Computed values

* PdNb (space group P4/mmm): TPSS average volume per atom 16.1 A^3/atom
* BiInO4 (space group P2/c), (001) biaxial strain, ε = -1.5%: HSE calculated energy band gap 1.32 eV
* Ga2Ir2Gd (space group I4/mmm), +2% strain applied along the [001] axis: GGA-PBEsol mean lateral strain ε_lat -0.739 %
* SnSi2 (space group C2/m): GGA-PBEsol aggregate shear-wave velocity VS 3.330 km s⁻¹, θD^el 379.9 K
* NbLiO2 (space group P63/mmc): LDA calculated energy band gap 1.68 eV
* NbO (space group Pm-3m), (110) biaxial strain, ε = +2%: r²SCAN D(E) averaged from about 0.2 eV below to about 0.2 eV above EF 0.355 states/eV per atom, strain energy per atom 14.83 meV per atom, mean biaxial stress (tension positive) 9.254 GPa
* Ag2Au3PtPd4La2 (space group Pm): PET-MAD-S 1.6 (machine-learned potential) aggregate shear-wave velocity VS 1.655 km s⁻¹, θD^el 206.4 K
* MoHgO4 (space group C2/c), +2.4% [100] uniaxial strain, lateral dimensions fixed: WC strain energy per atom 5.514 meV per atom, axial stress under uniaxial loading (tensile positive) 5.442 GPa